| compound | space group | case | functional | electron affinity [eV] |
|---|---|---|---|---|
| potassium tantalum nitride (KTaN2) | I-42d | (1 1 0) surface plane, 6.1 Å film | r²SCAN | 2.48 |
| RbAu2PSe4 | I222 | (0 0 1) surface plane, 13.1 Å film | LDA | 4.14 |
| thallium iron bromide (TlFeBr3) | Pnma | (0 0 1) surface plane, 22.6 Å film | HSE06 | 3.24 |
| SrHSBr | P6_3mc | (11-20) surface plane, 11.7 Å film | HSE12s | 1.83 |
| RbO4I | I4_1/a | (1 0 0) surface plane, 9.0 Å film | HSE06 | 4.35 |
| calcium hafnate | R-3 | (11-20) surface plane, 5.5 Å film | LDA | 2.62 |
| HCdOF | - | (010) slab, about 11 Å thick (on the ordered crystal's own axes) | mTASK | 2.33 |
| thorium disulfide | Fm-3m | (3 1 1) surface plane, 11.9 Å film | HSE12s | 3.08 |